Computed values

Ag<sub>3</sub>Sn in Pm-3m | WC | bulk modulus 102 GPa
TiCo<sub>2</sub>Hg in Fm-3m | GGA-PBE | bulk modulus 171 GPa
MoSn<sub>3</sub>S<sub>8</sub> in R-3m | MACE-MPA-0 (machine-learned potential) | bulk modulus 34 GPa
Hg<sub>2</sub>ZnTe<sub>3</sub> in P3m1 | Stillinger-Weber (force field) | bulk modulus 46 GPa